Q: What does rev-vdW-DF2 give for the reaction SiH2Cl2* → SiH2Cl* + Cl* on Ni/Si-terminated NiSi(111) precovered with 1.9 (EtCp) per nm² (1.54 nm² cell) (remark: this method missed its lab check on clean surfaces' barriers; any barrier to entering the layer is left out; only an estimate, as no saddle converged)?
A: The transition-state level on the energy profile, with the gas-phase reactant as zero is -0.45 eV.

Q: What does RPBE//rev-vdW-DF2 give for the loss of one H atom from adsorbed CH3CH2OH to the Ru(0001) surface, leaving CH3CHOH* and H*, at a fluorine precoverage of 11.8 atoms per nm² (1.02 nm² cell) (remark: any barrier to entering the layer is left out)?
A: The transition-state level on the energy profile, with the gas-phase reactant as zero is 1.74 eV.

Task: estimate the rev-vdW-DF2 result for SiH2I2* → SiHI2* + H* over Si-terminated CoSi2(111) in the presence of 3.4 acetylacetonate (acac) per nm² (1.49 nm² cell, acac: acetylacetonate) (remark: this method missed its lab check on clean surfaces' barriers; the layer has a lower arrangement that the search missed; the surface itself rearranges; counts from the reactant's rearranged layer; the top may be too high, as its layer is in a higher form than the reactant's).
Answer: transition-state level on the energy profile, with the gas-phase reactant as zero 0.94 eV

Q: What does optB88-vdW//rev-vdW-DF2 give for the reaction IrCp(CO)2* → Ir(CO)2* + (Cp)* on Ir(111) precovered with 3.7 NH per nm² (1.61 nm² cell) (remark: the same calculation in rev-vdW-DF2 missed its lab check on clean surfaces' barriers; the layer has a lower arrangement that the search missed; the search may have missed a lower arrangement of the layer)?
A: The transition-state level on the energy profile, with the gas-phase reactant as zero is -2.40 eV and the E_TS(covered) − E_TS(clean), both relative to the gas phase is 0.61 eV.